Calculated properties

Ti8C3Sb2N3 (P-3m1) / DFT-r2SCAN / E_form: -1.2 eV per atom